Simulation summary

Compound & System & Method & Remark & Result \\
\hline
clean (111) facet of Cu & inhibitor layer of butylsilane (bound by SiH3(nBu) → SiC4H11* + ½ H2), 1.48 nm² supercell & optB88-vdW//r²SCAN+rVV10 & r2SCAN+rVV10 missed its lab check on layers' densities and losses & reaction energy per added molecule (from 4 to 4.7 per nm²) -0.47 eV; reaction energy per added molecule (from 4.7 to 5.4 per nm²) -0.67 eV \\
pristine (-111) facet of monoclinic-phase HfO$_{2}$ & ordered monolayer of the thiol C12H10S (R-SH → RS* + H*, R = biphenyl-4-yl, H* on a surface anion) & BEEF-vdW on rev-vdW-DF2 geometries & not checked against measurements; a small difference, which magnifies errors; at one density or more, protons moved, so the layer isn't quite the equation's product & reaction energy per added molecule (on going from 2.29 to 4.58 per nm², negative if favourable) -0.2 eV \\
amorphous SiO$_{2}$ surface bearing 4.1 OH groups per nm² & inhibitor layer of FC6H4NH2 (bound by FC6H4NH2 + OH* → C6H5NF* + H2O), 1.45 nm² supercell & rev-vdW-DF2//r²SCAN+rVV10 & r2SCAN+rVV10 missed its lab check on layers' densities and losses; one patch of a glass that a learned potential made; the slab has a lower form; this layer may not form & reaction energy per added molecule (from 0 to 0.7 per nm²) 0.04 eV; reaction energy per added molecule (from 0.7 to 1.4 per nm²) 0.17 eV; reaction energy per added molecule (from 1.4 to 2.1 per nm²) 0.10 eV; reaction energy per added molecule (from 2.1 to 2.8 per nm²) 0.29 eV \\
bare Ru(0001) & ordered monolayer of the sulfonic acid C8H18O3S (R-SO3H → RSO3* + ½ H2, R = octyl) & optB88-vdW on rev-vdW-DF2 geometries & not checked against measurements; a small difference, which magnifies errors & reaction energy per added molecule (on going from 3.17 to 3.97 per nm², negative if favourable) -3.2 eV; reaction energy per added molecule (on going from 3.97 to 4.54 per nm², negative if favourable) -3.1 eV \\
clean (110) facet of W & inhibitor layer of butylphosphonic acid (bound by BuPO3H2 → PC4H10O3* + ½ H2), 1.48 nm² supercell & optB88-vdW//r²SCAN+rVV10 & r2SCAN+rVV10 missed its lab check on layers' densities and losses & reaction energy per added molecule (from 0 to 0.7 per nm²) -2.82 eV; reaction energy per added molecule (from 0.7 to 1.3 per nm²) -2.96 eV; reaction energy per added molecule (from 1.3 to 2 per nm²) -3.18 eV; reaction energy per added molecule (from 2 to 2.7 per nm²) -3.04 eV; reaction energy per added molecule (from 2.7 to 3.4 per nm²) -2.98 eV; reaction energy per added molecule (from 3.4 to 4 per nm²) -3.29 eV \\
clean Mo(110) single-crystal surface & ordered monolayer of the phosphonic acid C12H27O3P (R-PO(OH)2 → RPO3* + H2, R = dodecyl) & BEEF-vdW on rev-vdW-DF2 geometries & not checked against measurements; a small difference, which magnifies errors & reaction energy per added molecule (on going from 3.58 to 4.09 per nm², negative if favourable) -2.2 eV; reaction energy per added molecule (on going from 4.09 to 4.77 per nm², negative if favourable) -3.0 eV \\
amorphous Al$_{2}$O$_{3}$ surface bearing 7.2 OH groups per nm² & inhibitor layer of ethanol (bound by EtOH + OH* → C2H5O* + H2O), 1.11 nm² supercell & optB88-vdW//r²SCAN+rVV10 & r2SCAN+rVV10 missed its lab check on layers' densities and losses; one patch of a glass that a learned potential made; the slab has a lower form & reaction energy per added molecule (from 5.4 to 6.3 per nm²) 0.33 eV \\
bare TiN(100) slab & inhibitor layer of aniline (bound by aniline → C6H6N* + ½ H2), 1.78 nm² supercell & r²SCAN+rVV10 & this method missed its lab check on layers' densities and losses; its electronic state is in doubt & reaction energy per added molecule (from 0 to 0.6 per nm²) -1.27 eV; reaction energy per added molecule (from 0.6 to 1.1 per nm²) -1.30 eV; reaction energy per added molecule (from 1.1 to 1.7 per nm²) -1.36 eV; reaction energy per added molecule (from 1.7 to 2.2 per nm²) -1.28 eV; reaction energy per added molecule (from 2.2 to 2.8 per nm²) -1.20 eV; reaction energy per added molecule (from 2.8 to 3.4 per nm²) -1.24 eV \\